Simulation summary

Q: What does MACE-MPA-0 (machine-learned potential) give for CdHg₇S₆Se₂ [P3m1]?
A: The GH is 14.07 GPa, the Young's modulus (Voigt–Reuss–Hill average) is 38.28 GPa, the C11 is 64.88 GPa, the C12 is 39.18 GPa, the C13 is 31.05 GPa and the C33 is 78.68 GPa.

Task: estimate the DFT (PBEsol) result for InLaGe₂O₇ [C2/m].
Answer: average volume per atom 13.9 Å³/atom

Task: estimate the DFT (LDA) result for WCo₇ [Fm3̄m].
Answer: near-Fermi-level density of states (DOS, window half-width ≈ 0.2 eV) 1.272 states/eV per atom, spin polarisation of the electronic states near the Fermi level -20.53 %, GH 130.6 GPa, Young's modulus (Voigt–Reuss–Hill average) 338.0 GPa, C11 367.0 GPa and C12 226.8 GPa

Q: What does WC give for TaW₂Sn [Ama2]?
A: The calculated band gap is 0.00 eV.

Task: estimate the rev-vdW-DF2 result for sphalerite-type CdSe.
Answer: calculated band gap 0.38 eV
In the lab, it shows a band gap of 1.7 eV (zincblende, 300 K).

Q: What does mBJ give for Al₅As₃Se₃ [Pmm2] (at 1.5 GPa)?
A: The hole conductivity effective mass (directional harmonic mean) is 1.068 m_e.

Q: What does MEAM (force field) give for Nb8Fe [Fmmm]?
A: The GH is 36.41 GPa, the Young's modulus (Voigt–Reuss–Hill average) is 102.1 GPa, the Voigt-Reuss-Hill Poisson ratio ν_VRH is 0.402, the longitudinal acoustic velocity (polycrystalline average) is 5.080 km s⁻¹, the speed of sound (shear waves, polycrystal) is 2.060 km s⁻¹ and the Debye temperature (elastic) is 269.1 K.

Q: What does DFT (r2SCAN) give for Sc2Cr2CSi2 [C2/m] (+1% uniaxial strain along [001])?
A: The near-Fermi-level density of states (DOS, window half-width ≈ 0.2 eV) is 0.345 states/eV per atom, the total energy per atom referenced to zero strain is 0.732 meV/atom and the uniaxial stress σ (positive in tension) is 1.657 GPa.

Task: estimate the DFT (PBEsol) result for Ba4Mg4AsP3O2 [Amm2] (remark: doubtful: the gap is so narrow that the bands may be inverted).
Answer: hole conductivity effective mass (directional harmonic mean) 0.410 m_e

Q: What does vdW-DF-cx give for Hf₂O [P3̄m1]?
A: The C13 is 126.3 GPa, the C33 is 319.8 GPa, the C44 is 118.5 GPa, the Voigt-Reuss-Hill Poisson ratio ν_VRH is 0.263, the longitudinal acoustic velocity (polycrystalline average) is 4.943 km s⁻¹ and the speed of sound (shear waves, polycrystal) is 2.804 km s⁻¹.

Q: What does DFT (r2SCAN) give for Zr2BAs [Cmcm]?
A: The average volume per atom is 16.9 Å³/atom.

Q: What does DFT (r2SCAN) give for MnFe₃Pd₃Ni [Pmm2]?
A: The average volume per atom is 13.4 Å³/atom.

Q: What does DFT (r2SCAN) give for BiNbO₄ [I4₁/a] (remark: doubtful: two programs disagree under PBEsol)?
A: The ΔHf is -2.33 eV atom⁻¹.

Task: estimate the optPBE-vdW result for ZrGeO₄ [Cm].
Answer: calculated minimum vertical band gap 2.945 eV

Task: estimate the DFT (r2SCAN) result for MgHg3Se3Te [P3m1] (-3% biaxial strain in the (11-20) plane).
Answer: average volume per atom 29.5 Å³/atom

Q: What does r2SCAN-L give for Ta4ReSe10 [Cm]?
A: The near-Fermi-level density of states (DOS, window half-width ≈ 0.4 eV) is 0.420 states/eV per atom.